First-principles data

α-aluminum(III) oxide, Ge–Ca defect pair (Ge(Al)–Ca(Al)), charge +1, spin 1/2, about C1 symmetry, nucleus: Ge with 6 O at 1.88 to 1.92 Å, part of the defect, 5.3 Å from the atom with the most spin by DD-PBE0 on HSE06 geometries (remark: the isotropic part lacks core polarization) => ⁷³Ge isotropic HF parameter a 0.09 MHz, ⁷³Ge dipolar hyperfine constant T (A∥ = a_iso + 2T) -0.03 MHz
O_i near the a-HfO2/a-In2O3 interface, 1.1 Å into the amorphous In2O3 from interface 2, bonded to 2 In + 1 O at charge +2, bonded to 1 Hf + 3 In at charge -2 by HSE06 (remark: one site in one model) => total spin magnetic moment (q = -2) 0.00 μ_B, shortest interatomic distance from the O atom to a bonded neighbour, Hf, charge state -2 2.027 angstrom, atomic charge of O in the intrinsic atomic orbital basis, charge state -2 -0.79 e
elementary step CH3CH2OH* → CH2CH2OH* + H* on N(CH3)2-covered Mo(110) with 4.5 preadsorbed N(CH3)2 per nm², 1.12 nm² surface supercell by RPBE//rev-vdW-DF2 (remark: not checked against measurements; the layer rearranges into a higher form than its reference, and a lower one may exist) => ΔE of reaction with adsorbates at infinite separation 0.47 eV
hydroxylated (001) surface of monoclinic HfO2 with 7.6 bridging OH groups per nm², Hf atom (in C3H8HfN; bonded to N, and to 4 O of the surface) of the adsorbed product of the step O-H* + (O)2Hf(NEtMe)2* → (O)3Hf(NEtMe)* + HNEtMe (earlier: Hf(NEtMe)4 binds at O-H and loses NEtMe as HNEtMe, then the grafted group loses NEtMe as HNEtMe to another O-H), θ = 0.95 nm⁻² by r2SCAN+rVV10 (remark: the product may have lower forms) => interatomic distance between bonded Hf and N atoms 2.03 angstrom, d_min(Hf_ads–O_surf) 2.00 angstrom, d_max(Hf–O_surf) 2.09 angstrom, height above the topmost non-hydrogen atom of the adsorbate-free surface 0.8 angstrom